With r²SCAN+U shifted to the HSE06 gap, we obtain for triclinic zinc cobalt oxide (ZnCoO$_{3}$) (P-1) a theoretical excess of the optical onset over the energy gap of 0.04 eV, a direct absorption edge (α = 10 μm⁻¹) of 2.75 eV, a linear absorption coefficient (direct transitions, 589 nm) of 0.00 per μm and a theoretical maximum power conversion efficiency of a 0.5 μm thick solar cell from direct absorption of 13.1 %.
Calculations on trigonal lithium calcium americium oxide (Li$_{6}$CaAmO$_{6}$) (P-31c) with r²SCAN shifted to the HSE06 gap yield a theoretical excess of the optical onset over the energy gap of 0.17 eV, a direct absorption edge (α = 10 μm⁻¹) of 4.67 eV, a linear absorption coefficient (direct transitions, 589 nm) of 0.00 per μm and a theoretical maximum power conversion efficiency of a 0.5 μm thick solar cell from direct absorption of 8.0 %.